{"compound": "cubic carbon", "space_group": "Fd-3m, No. 227", "system": "Be–Mg complex (Be_C–Mg_C), charge 0, spin 1, about C3v symmetry, nucleus: C with 3 C at 1.49 to 1.51 Å and 1 Mg at 2.00 Å, with the most spin, mean of 3 alike", "method": "DD-PBE0 on HSE06 geometries", "isotropic ¹³C hyperfine coupling a [MHz]": 52.2, "axial ¹³C hyperfine coupling b (A∥ = a + 2b) [MHz]": 25.0, "net spin on the atom (in its Voronoi cell) [electrons]": 0.427}
{"compound": "gaseous CoCp(NH3)", "system": "name: ammine(cyclopentadienyl)cobalt", "method": "G0W0@ωB97X-D3(BJ)//ωB97X-D3(BJ)", "remark": "not checked against measurements", "binding energy of occupied level 1 (counted from the highest, with levels of like energy grouped) [eV]": 5.8, "binding energy of occupied level 2 (counted from the highest, with levels of like energy grouped) [eV]": 6.3, "binding energy of occupied level 3 (counted from the highest, with levels of like energy grouped) [eV]": 6.5, "binding energy of occupied level 4 (counted from the highest, with levels of like energy grouped) [eV]": 7.3, "binding energy of occupied level 5 (counted from the highest, with levels of like energy grouped) [eV]": 7.5, "binding energy of occupied level 6 (counted from the highest, with levels of like energy grouped) [eV]": 7.9}
{"compound": "bare Ru(0001)", "system": "Ti atom (bonded to 4 F, and to Ru of the surface) of intact adsorbed TiF4, coverage 0.99 per nm²", "method": "RPBE ΔSCF on r²SCAN+rVV10 geometries", "remark": "its lab check passed, but had no case like this; its calibration, in a metal, may not carry over; less sure for a transition metal in a compound", "core-level Ti 2p3/2 binding energy (from the Fermi level, calibrated to one measured line) [eV]": 455.71}
{"compound": "clean Si(001)-2×1 with +1.5% in-plane biaxial strain", "system": "reaction C (second layer) + Si (top layer) → C (top layer) + Si (second layer) (direct exchange between the top two layers; the two bonded atoms swap places directly, with no adatom or vacancy to help), A = 2.44 nm² per surface cell", "method": "transition-state theory on r²SCAN+rVV10", "remark": "not checked against measurements; the reference surface relaxed to a lower form", "log10 of the rate constant of crossing the barrier in s⁻¹ (400 °C)": 1.9, "log10 of the rate constant of crossing the barrier in s⁻¹ (600 °C)": 4.5, "log10 of the rate constant of crossing the barrier in s⁻¹ (800 °C)": 6.1, "log10 of the rate constant of crossing the barrier in s⁻¹ (1000 °C)": 7.3}